DFT results

Sc₂Hf₂BiSb (I4mm, no. 107) by r2SCAN meta-GGA → ΔE_f -0.60 eV atom⁻¹
Sc₃RuAl₂ (P4/mmm, no. 123) by r2SCAN meta-GGA → ⟨V_Bader⟩(Sc) 11.5 Å^3, ⟨V_Bader⟩(Ru) 25.2 Å^3, ⟨V_Bader⟩(Al) 25.0 Å^3
RhCu₁₄Zn (Amm2, no. 38) by r2SCAN meta-GGA → ΔE_f -0.03 eV atom⁻¹
TaV2Pt8 (C2/m) by r2SCAN meta-GGA → shortest V–Pt bond length 2.62 Å, Pt–Pt nearest-neighbor distance 2.70 Å, shortest Ta–Pt bond length 2.77 Å
ZrAuZn (P-62m) by r2SCAN meta-GGA → N(E_F) 0.36 per eV per atom
Ti₂FeCo (P4/mmm, no. 123) by r2SCAN meta-GGA → reflectance at 450 nm 52 %, reflectance at 550 nm 52 %, reflectance at 633 nm 54 %, reflectance at 650 nm 54 %
SrAg₂RuF₈ (P2/m, no. 10) by r2SCAN meta-GGA → calculated band gap 0.78 eV
Na5PaS5 (C2/m) by r2SCAN meta-GGA → ΔE_f -1.57 eV atom⁻¹
Ba3Sb2F (Cmcm) by r2SCAN+rVV10 → real part of the dielectric constant at a wavelength of 633 nm 8.1, imaginary relative permittivity (2nk) at 633 nm 2.9
KUTaO₆ (Imma, no. 74) by r2SCAN+SOC → hole-band spin splitting 0.00 meV, valence-band spin-splitting coefficient α 0.00 eV Å, SOC-induced conduction-band spin splitting 0.00 meV, SOC-induced spin-splitting parameter α (conduction band) 0.00 eV Å
K₂Zr(NH₂)₆ (R3̄c, no. 167) by r2SCAN meta-GGA → K-site V_zz 0.86 ×10²¹ V/m², η_Q(K) 0.00, magnitude of C_Q(K) 1.26 MHz, highest-frequency K NQR line 0.629 MHz, Zr-site V_zz 1.26 ×10²¹ V/m², η_Q(Zr) 0.00
La₂MoO₄(SeO₃)₂ (P1̄, no. 2) by r2SCAN meta-GGA → C44 35.2 GPa, C55 40.7 GPa, C66 39.6 GPa, C14 0.2 GPa, C15 -6.2 GPa, C16 12.6 GPa
Li₂GeS₃ (Cmc2₁, no. 36) by r2SCAN meta-GGA → mean atomic volume 20.4 A^3/atom
Ag₂CuCdCl₆ (P1, no. 1) by r2SCAN+U → E_hull 44 meV per atom, ρ_calc 4.43 g/cm^3
Li5FeF8 (Cmmm) by HSE06 hybrid DFT → calculated minimum direct energy gap 5.15 eV
LiMgPaS₄ (Imma, no. 74) by r2SCAN meta-GGA → mean atomic volume 22.8 A^3/atom
RaSr₃Mn₄O₁₂ (P6̄m2, no. 187) by r2SCAN+U → ΔE_f -2.49 eV atom⁻¹
Ca₈Ir₂Sn (C2, no. 5) by r2SCAN meta-GGA → Ca-3d N(E_F) per eV per Ca atom 0.34, Ir-5d N(E_F) per eV per Ir atom 0.18, Sn-5s N(E_F) per eV per Sn atom 0.017, Sn-5p N(E_F) per eV per Sn atom 0.66
TlAc(BO3)2 (C2/c) by r2SCAN shifted to the HSE06 gap → direct-transition absorption onset at α = 1 × 10⁴ cm⁻¹ 3.36 eV, calculated energy difference ΔE (absorption onset minus band gap) 0.72 eV, direct-transition absorption onset at α = 10 × 10⁴ cm⁻¹ 4.00 eV, optical absorption coefficient for vertical transitions at a wavelength of 589 nm 0.00 per μm, maximum theoretical PV efficiency for a 0.5-micrometer-thick absorber (direct absorption only) 1.7 %
Sr₃YZn₄ (P4/mmm, no. 123) by r2SCAN meta-GGA → CIE L* 78, CIELAB red-green coordinate a* 1, CIELAB b* (+ yellow, − blue) -2, chroma in the CIE L*a*b* colour space 2
perovskite LuGaO₃ by r2SCAN shifted to the HSE06 gap → direct-transition absorption onset at α = 1 × 10⁴ cm⁻¹ 5.78 eV, calculated energy difference ΔE (absorption onset minus band gap) 0.04 eV, direct-transition absorption onset at α = 10 × 10⁴ cm⁻¹ 6.39 eV, optical absorption coefficient for vertical transitions at a wavelength of 589 nm 0.00 per μm, maximum theoretical PV efficiency for a 0.5-micrometer-thick absorber (direct absorption only) 0.0 %
VNi₅Zn₂ (I4/mmm, no. 139) by r2SCAN meta-GGA → V-3d N(E_F) per eV per V atom 0.85, Ni-3d N(E_F) per eV per Ni atom 0.44, Zn-3d N(E_F) per eV per Zn atom 0.010
CaCrO4 (Cmcm) by r2SCAN shifted to the HSE06 gap → n_a(589 nm) 2.03, real part of the refractive index for E ∥ b at 589 nm 2.00, n (E ∥ c, λ = 589 nm) 2.05
TiCoGa₂ (Cmcm, no. 63) by r2SCAN meta-GGA → number of electrons in occupied 4p states per Ga atom 2.4, centre of gravity of the occupied Ga 4p states with respect to the Fermi energy -3.62 eV